| Compound | Symmetry | Method | Formation energy [eV atom⁻¹] |
|---|---|---|---|
| Zr3Rh4Ge4 | Immm | r²SCAN | -0.90 |
| Rh7Ge | Fm-3m | r²SCAN | -0.14 |